Calculated properties

Within GGA-PBE, CdSnF6 (space group R-3) (+1.5% biaxial strain in the (0001) plane) (remark: without LO-TO splitting) is found to have a maximum zone-center phonon frequency (no LO-TO splitting) of 572 cm⁻¹.